DFT results

According to r²SCAN, an ordered alloy with Al on 1 of 4 Ga sites in GaAs [F-43m] (neutral Ga3AlAs4 cell of symmetry P-43m, in tension along [111], other stresses relaxed) has a lateral strain in the [1-10] direction at 15% elongation of -1.4 %, a lateral strain in the [1-10] direction at 16.2% elongation of -1.5 %, a lateral strain in the [1-10] direction at 16.9% elongation of -1.4 % and a lateral strain in the [1-10] direction at 17.5% elongation of -1.4 %.
At the r²SCAN level, Si (silicon) [Fd-3m] (uniaxial tension along [100] superimposed on a constant hydrostatic pressure of 4 GPa, other stress components relaxed, stress and strain relative to the hydrostatic state) shows a lateral strain in the [010] direction at 30% elongation of -8.7 %.
According to r²SCAN, CoSi2 (cobalt disilicide) [Fm-3m] (C1 (fluorite) structure, fully relaxed tensile deformation in the [210] direction) (remark: past the first instability in r2SCAN) has a lateral strain in the [001] direction at 12.5% elongation of -4.7 %, a lateral strain in the [001] direction at 15% elongation of -5.4 %, a lateral strain in the [001] direction at 17.5% elongation of -6.1 %, a lateral strain in the [001] direction at 20% elongation of -6.6 %, a lateral strain in the [001] direction at 22.5% elongation of -7.0 % and a lateral strain in the [001] direction at 25% elongation of -7.4 %.
According to r²SCAN, an ordered alloy with Be substituting for 1 of 8 Al atoms in AlN (aluminum nitride) [P63mc] (wurtzite, charge-neutral Al7BeN8 supercell, space group P3m1, uniaxial tension along [0001], other stress components relaxed) has a lateral strain in the [2-1-10] direction at 11.2% elongation of -1.9 %.